Calculated properties

## La<sub>2</sub>Si<sub>4</sub>CN<sub>6</sub> [Pnma]
r²SCAN+rVV10 with independent particles and HSE06's gap results
optical absorption coefficient α at 589 nm: 0.00 per μm